Computed values

At the PET-OMAD-S (machine-learned potential) level, ordered InAs0.8Sb0.2 in R3m, no. 160 (pressurized to 0.5 GPa) shows a lowest optical phonon at the zone centre (negative if imaginary) of 27.67 cm⁻¹. According to hybrid DFT (HSE06), Ga6 In1 Zn1 in P4/mmm, no. 123 has a density of states within about 0.2 eV of the Fermi level of 0.275 states/eV per atom. According to PET-OMat-S+D3(BJ) (machine-learned potential), AuAlSe2 in Pccm has a shear modulus (Hill average) of 14.01 GPa, a Young's modulus (Hill average) of 35.58 GPa, a highest zone-centre vibration of the computed cell of 426.7 cm⁻¹ and a Poisson's ratio (Hill average) of 0.270. According to rigid-ion Morse (force field), K2NiF4-type Ca2SiO4 ((100) biaxial strain, ε = +2%) has an energy relative to the unstrained cell of 6.063 meV/atom and a mean in-plane stress, positive in tension of 4.329 GPa.